Compound & Symmetry & Functional & Enthalpy of formation [eV atom⁻¹] \\
\hline
Si2AsH7 & Cmc21, no. 36 & r²SCAN+D4 & 0.01 \\
Hf3N3SeCl & R-3m, no. 166 & r²SCAN+rVV10 & -2.03 \\